| Formula | Case | Method | Remark | Result |
|---|---|---|---|---|
| bilayer BN (0° twist, sliding from Ab Bc to Ab Ca) | vertical pressure P_z = 2 GPa, site labels in bottom-up order, uppercase anions | optB86b-vdW | not checked against measurements; sensitive to the choice of valence shells | barrier height along the sliding path 6.92 meV per unit cell; interlayer sliding barrier per unit area 1.268 meV/Å^2; critical shear stress for interlayer sliding 435 MPa |
| a parallel bilayer of WSi2N4 on MoSi2N4 sliding from AbBcBbA BcCaCcB to AbBcBbA CaAbAaC stacking | sites lettered from the bottom, anions in capitals, strained to a common lattice | r2SCAN+rVV10 | not checked against measurements | sliding barrier (out of AbBcBbA CaAbAaC stacking) 12.61 meV per unit cell; sliding barrier per area (out of AbBcBbA CaAbAaC stacking) 1.740 meV/Å²; sliding barrier (out of AbBcBbA BcCaCcB stacking) 12.58 meV per unit cell; peak interlayer shear stress (out of AbBcBbA CaAbAaC stacking) 521 MPa |
| 2 QL α-In2Se3 film (octahedral sides in, tetrahedral sides out) sheared from AbBcA BaCcB to AbBcA CbAaC stacking order | biaxial strain ε = -1%, site order: bottom to top, uppercase = anion | LDA | not checked against measurements; a layer's own planes slip at some shifts, so it may keep its form only by symmetry; a change to the β form may be easier than sliding | barrier height along the sliding path 23.21 meV per unit cell; interlayer sliding barrier per unit area 1.725 meV/Å^2 |
| 0°-aligned WS2 bilayer undergoing interlayer slip from AbA-BcB to AbA-CaC stacking | vertical pressure P_z = 0.5 GPa, site labels in bottom-up order, uppercase anions | optB86b-vdW | not checked against measurements; sensitive to the choice of valence shells | barrier height along the sliding path 17.53 meV per unit cell; interlayer sliding barrier per unit area 2.016 meV/Å^2; critical shear stress for interlayer sliding 557 MPa |